gaseous SnCl2(NMe3), name: dichloro(trimethylamine)tin | G0W0@ωB97X-D3(BJ)//ωB97X-D3(BJ) (remark: not checked against measurements) | binding energy of occupied level 14 counted down from the HOMO, degenerate levels counted once: 20.9 eV | binding energy of occupied level 15 counted down from the HOMO, degenerate levels counted once: 23.5 eV | binding energy of occupied level 16 counted down from the HOMO, degenerate levels counted once: 23.8 eV | binding energy of occupied level 17 counted down from the HOMO, degenerate levels counted once: 23.9 eV | binding energy of occupied level 18 counted down from the HOMO, degenerate levels counted once: 30.0 eV
Fe at the Σ5 (310)[001] symmetric tilt grain boundary in fcc Cu, substituting for Cu 1.1 Å from the boundary plane, one solute atom per 0.81 nm² | DFT (r2SCAN) (remark: this method missed its lab check) | ΔE$_{seg}$ (bulk Cu substitutional reference, negative = exothermic segregation): 0.10 eV
α-molybdenum(IV) telluride, substitutional iron on the molybdenum site | r²SCAN+rVV10 with HSE06 band edges (remark: less sure for a partly filled d or f shell; this method missed its lab check) | E(+1/0) - E$_{VBM}$: 0.40 eV | E$_{CBM}$ - E(+1/0): 0.79 eV | E(0/−1) - E$_{VBM}$: 0.76 eV | E$_{CBM}$ - E(0/−1): 0.43 eV
adsorbed Ta monomer at a type-B step (triangular microfacet) on Al(111) | DFT-PBEsol (remark: the same calculation in r2SCAN+rVV10 missed its lab check on metal adatoms; the adatom is metastable, as it's lower once it enters or rearranges the surface; the adatom is partly embedded, or the surface buckles under it) | E$_{ads}$(step foot) relative to the gas-phase atom (negative = exothermic): -6.811 eV
the reaction SiH3N(CH3)2* → N(CH3)2* + SiH3* on Si-terminated IrSi(011) (axes b < a < c) precovered with 7.6 Si per nm², 1.57 nm² cell | RPBE//rev-vdW-DF2 | forward barrier E$_a$,fwd, referenced to the adsorbed reactant: 0.33 eV | E$_{TS}$ − E(gas-phase reactant): 0.39 eV
bulk CuCl (F-43m), etch reaction CuCl(s) + Hacnac(g) → Cu(acnac)(g) + HCl(g) (acnac = 4-iminopent-2-en-2-olate) | RPBE//r²SCAN+rVV10 (remark: only r2SCAN+rVV10 has a lab check's verdict) | overall reaction energy per atom removed: 1.58 eV
tetragonal (P42/nmc) HfO2 with Sr on 3.12% of the cation sites, compensating vacancies on 1.56% of the O sites and uncompensated vacancies on 3.12% of the O sites, stress-free, one quasi-random Hf31SrO61 cell | DFT-PBEsol (remark: the same calculation in r2SCAN+rVV10 missed its lab check; the tetragonal cell is distorted, and is tetragonal only on average) | one third of the trace of the static dielectric tensor at fixed strain: 29.2 | smallest principal component of the clamped static dielectric tensor: 22.7 | median principal value of the static relative permittivity tensor, constant strain: 30.8 | largest principal static ε$_r$ at constant strain: 34.1
free-standing (100) slab of polar orthorhombic (Pca21) ZrO$_2$ with 6 cation layers, c as the polar axis, uptake of 1 H$_2$O per surface in a 26 Å² cell | HSE06 on r²SCAN+rVV10 geometries (remark: the same calculation in r2SCAN+rVV10 missed its lab check; the bare film is only metastable) | binding energy per adsorbed H$_2$O relative to the pristine film (negative for favorable binding): -1.621 eV
Gd-doped monoclinic Hf$_{0.5}$Zr$_{0.5}$O$_2$ (P21/c) with Gd on 12.5% of cation sites and charge-compensating vacancies on 3.12% of O sites, film constrained in plane to the (001) net of the polar phase, biaxially strained by +2%, own lowest-energy orientation, alloy modeled by one Hf$_{14}$Zr$_{14}$Gd$_4$O$_{62}$ SQS | DFT (LDA) (remark: not checked against measurements) | ΔE relative to the polar Pca2_1 film: -43.6 meV per formula unit
tantalum(III) nitride (P$\bar{6}$m2, No. 187), freestanding nanowire (growth direction [0001], diameter 1.34 nm), Ta$_{19}$N$_{19}$ per period, 38 atoms in total | RPBE on rescaled r²SCAN geometries (remark: this method missed its lab check on elements' work functions) | work function Φ: 4.53 eV
m-HfO$_2$($\bar{1}$11) fluorinated to 18.3 F per nm², reaction Hf(NMe2)4* → Hf vacancy + Hf(NMe2)4(g) at a top Hf atom (originally bonded to 6 F; already out on the surface, 6.3 Å from its lattice site), reconstructed surface, 1.31 nm² cell | ωB97M-V//r²SCAN+rVV10 (remark: not checked against measurements; includes a rearrangement of the surface; the surface has many rebuilt forms, and lower ones may exist; the surface is metastable, as it has a lower form) | ΔE$_{des}$ of the etch product: 3.60 eV
clean p(2×2)-reconstructed Si$_{0.5}$Ge$_{0.5}$(100) surface with asymmetric dimers, surface Si atom (bonded to 3 Ge, and to C of the adsorbate; 0.4 Å below the adsorbate-free surface's top heavy atom) beside reacted GaEt3 (split into C4H10Ga (on Ge) and C2H5 (on Si)), θ = 0.82 nm⁻² | r²SCAN on r²SCAN+rVV10 geometries (remark: one random arrangement of the alloy; other products may be lower) | ground-state Bader charge of Si: 1.03 e | Bader charge on core-ionised Si, counting the hole's positive charge: -0.02 e
amorphous In-Ga-Zn-O (In:Ga:Zn = 1:4:1), In atom (neighbours O at 2.04, 2.07, 2.08 and 2.08 Å; nearest metal Ga at 3.37 Å; 4.01 Å from the defect) at an O vacancy with one H 2.2 Å away (charge 0; as H on metal; the missing O was bonded to 3 Ga; the metals nearest to the vacant site are Ga at 1.6 Å, Ga at 1.7 Å, Ga at 2.4 Å, Ga at 3.7 Å and Ga at 3.7 Å) | DFT (r2SCAN) (remark: a learned potential made the glass; this form is never the stable one in HSE06) | s-like net spin within the atom's PAW radius: 0.000 electrons | n$_p$↑ − n$_p$↓ within the atomic PAW sphere: 0.000 electrons | local d spin magnetization in the PAW sphere: 0.000 electrons
WOCl$_4$ adsorbed on (112)-oriented, Si-terminated tetragonal WSi$_2$ after prior adsorption of 12.1 O atoms/nm², lateral cell area: 1.24 nm² | rev-vdW-DF2 (remark: the surface itself rearranges; it may split as it lands; may include a further rebuilding of the surface) | minimum adsorbate–surface Cl–Si distance: 2.30 angstrom | minimum adsorbate–surface O–Si distance: 1.76 angstrom | length of the longest W-Cl bond within the adsorbed species: 2.60 angstrom | adsorbate W–O bond length: 1.80 angstrom
the reaction SiH3CH3* → SiH2CH3* + H* on Si-terminated Mo3Si(110) precovered with 11.1 C per nm², 1.35 nm² cell | harmonic transition-state theory on RPBE//rev-vdW-DF2 (remark: the surface itself rearranges; the layer rearranges into a lower form than its reference; an adsorbed state may be short-lived; it may split as it lands; the layer has a lower arrangement that the search missed; counts from the reactant's rearranged layer; may include a further rebuilding of the surface; the reactant is unbound in this method, so this means little) | log10 of the forward rate constant in s⁻¹ at 200 °C: 5.4 | log10 of the forward rate constant in s⁻¹ at 300 °C: 6.5 | log10 of the forward rate constant in s⁻¹ at 400 °C: 7.3
hafnium(IV) oxide (Pca2$_1$, No. 29), defect pair of substitutional zirconium on the hafnium site and substitutional titanium on the hafnium site, charge -2, spin 1, about C1 symmetry, nucleus: Ti with 7 O at 2.15 to 2.40 Å, part of the defect and with the most spin | hybrid DFT (HSE06) (remark: transition-metal guests' couplings missed their lab check; the electron may be partly the host's own; the orbital term is left out, and may be large) | dipolar hyperfine constant T for ⁴⁷Ti (A∥ = a$_{iso}$ + 2T): -1.86 MHz
monolayer TaOBrI in the NbOI$_2$ structure with alternating Br and I bridges and metal–metal dimers across the Br bridges, in a form with the metals paired across the other halogen, from a polar start, on its own relaxed lattice | DFT (LDA) (remark: not checked against measurements; it has no polar well) | total energy with respect to the polar structure: 50.81 meV per 8-atom cell
diamond (carbon), cadmium at a substitutional site, M$_{tot}$ = 3 μ_B at q = +1, M$_{tot}$ = 2 μ_B at q = 0 | DD-r²SCAN (remark: such values missed their lab check) | emission FWHM at 0 K for electron capture in charge state +1: 0.21 eV | 0 K emission peak width (FWHM) for capture of a VBM hole by the 0 charge state: 0.21 eV
single Pd adatom at an A step (with a square microfacet) of Ir(111) | transition-state theory on PBEsol with r²SCAN+rVV10's prefactor (remark: the same calculation in r2SCAN+rVV10 missed its lab check on barriers) | single-path rate of terrace migration by hopping at 25 °C: 8.3e+08 s⁻¹ | single-path rate of terrace migration by hopping at 100 °C: 3.9e+09 s⁻¹ | single-path rate of terrace migration by hopping at 250 °C: 2.3e+10 s⁻¹ | single-path rate of terrace migration by hopping at 400 °C: 6.2e+10 s⁻¹
amorphous In-Ga-Zn oxide (In:Ga:Zn = 1:2:1), O atom (bonded to 3 Ga; to 3 Ga and 1 Zn without the defect; 3.62 Å from the defect) at an O vacancy holding one H (charge -1; as H on metal; the missing O was bonded to 2 Ga and 1 Zn; nearest metals Ga at 1.4 Å, Ga at 2.1 Å, Zn at 2.6 Å, Ga at 2.9 Å and Ga at 3.1 Å) | DFT (r2SCAN) (remark: such values missed their lab check; a learned potential made the glass; it may ionize in a larger cell; metals trap two of the electrons, and in HSE06 such forms are almost never as stable as charge +1) | ¹⁷O quadrupole coupling C_Q (eQV_zz/h): 3.96 MHz | η$_Q$: 0.14
amorphous ternary oxide containing indium and gallium in a mole ratio of 1 to 5, Ga atom (bonded to 4 O; 3.87 Å from the defect) at interstitial H (charge -1; as H on metal; nearest metals Ga at 1.5 Å, In at 2.3 Å, Ga at 2.3 Å, Ga at 3.5 Å and Ga at 3.5 Å) | HSE06 on r²SCAN geometries (remark: such values missed their lab check; a learned potential made the glass; usually not the lowest form at this charge; includes a lasting rearrangement of the glass) | ⁷¹Ga C_Q: -29.9 MHz
5-atom Co cluster on the bare, p(2×2)-reconstructed Si(100) surface with buckled dimers, putative global minimum, unreacted with the surface | r²SCAN+rVV10 (remark: this method missed its lab check; an atom lies within the surface; rests on an intact structure that is metastable against reacting with the surface; the reference is hcp Co, though this method puts fcc lower) | energy per atom relative to the bulk metal: 0.59 eV
atomic Ir adsorbed on Al/Ir-terminated IrAl(110) precovered with 15.6 Al per nm², lateral cell area: 1.02 nm² | rev-vdW-DF2 | change in surface work function after adsorption: -0.12 eV | highest unscaled harmonic adsorbate frequency ω$_{max}$: 152 1/cm
single added water, H₂O or 2OH, in amorphous Ga–Zn–O (Ga:Zn = 2:1 at.), averaged over sites on void surfaces, E$_F$ at the CBM, vs H₂O(g) | HSE06 (relaxed in HSE06) (remark: a learned potential made the glass; not checked against measurements, and a related check on crystals missed; without dispersion) | ΔE$_f$, charge 0, two hydroxyls: -0.72 eV | energy of formation, q = 0, as an intact molecule: -0.49 eV